First-principles data

formula  space group  system  functional  result  observed
C  Fd-3m  +0.8% biaxial strain in the (001) plane  SCC-DFTB (tight binding)  hole mass (harmonic mean over directions) 0.432 m_e; energy relative to the unstrained cell 2.859 meV/atom; mean in-plane stress, positive in tension 10.02 GPa  unstrained C (diamond, Fd-3m): hole mass = 1.1 m_e (300 K)
InP (indium phosphide)  -  +2.4% [110] uniaxial strain, lateral dimensions fixed  PBE+D3  hole mass (harmonic mean over directions) 0.105 m_e  unstrained InP (F-43m): hole mass = 0.6 m_e (298 K, density-of-states)